1. Cs adatom on a free-standing 1H-MoSe2 monolayer containing a single top-layer Se vacancy, where it lands from above, in a periodic sheet of 80 atoms: r²SCAN+rVV10 ε_HOMO relative to E_vac on the atom's side -4.22 eV, lowest unoccupied level relative to vacuum on the atom side -3.58 eV